DFT (PBE) gives cubic SrAg2 intermetallic in Fd-3m, #227 a density of states N(E) averaged over approximately EF ± 0.2 eV of 0.645 states/eV per atom. DFT (PBE) predicts that cubic HfPd5 intermetallic in F-43m, #216 has an E_form of -0.40 eV/atom. r2SCAN+rVV10 predicts that TeSe in P3221 (+1.6% biaxial strain in the (0001) plane) has a volume per atom of 31.0 Å³/atom. PW91 gives CsGaOS in Pmm2 (remark: doubtful: it includes the strain energy of another functional's geometry) an E_form of -1.15 eV/atom. SevenNet-0 (machine-learned potential) predicts that tetragonal lithium nickel oxide LiNiO2 in P4/mmm, #123 ((110)-plane biaxial strain: +0.75%) has an energy difference ΔE with respect to the unstrained lattice of 0.769 meV per atom and an average in-plane stress (tensile positive) of 1.945 GPa. PBE0@PBE gives InAl2N3 in Cc (-0.75% biaxial strain in the (010) plane) a theoretical electronic band gap of 3.92 eV. DFT-LDA predicts that trigonal InGa5As5Sb in P3m1, #156 has a volume per atom of 23.9 Å³/atom. PBE+U gives monoclinic VP2O7 in P2_1, #4 ((100)-plane biaxial strain: +2.4%) a max. atomic spin moment ms of 1.034 μB.